tetragonal Li2PbSbBi (No. 99) by vdW-DF-cx → formation enthalpy -0.09 eV per atom
TiZrGe2 (P-6m2) by PBE → formation enthalpy -0.41 eV per atom
hexagonal Er3Y7FeIn3 (No. 194) by PBE → formation enthalpy -0.28 eV per atom
hexagonal WSnTe4 (No. 187) by SevenNet-l3i5 (machine-learned potential) (remark: doubtful: it includes the strain energy of another functional's geometry) → formation enthalpy 0.02 eV per atom
orthorhombic ordered Cd0.2Hg0.4Zn0.4S (No. 44) by LDA (remark: doubtful: it includes the strain energy of another functional's geometry) → formation enthalpy -0.58 eV per atom
trigonal Sn4Si3C (No. 156) by r²SCAN → formation enthalpy 0.65 eV per atom
trigonal ordered Ga0.75Al0.25P0.75As0.25 (No. 156) by PBEsol → formation enthalpy -0.41 eV per atom
trigonal ordered ReS1.5Se0.5 (No. 156) by LDA (remark: doubtful: it includes the strain energy of another functional's geometry) → formation enthalpy -0.37 eV per atom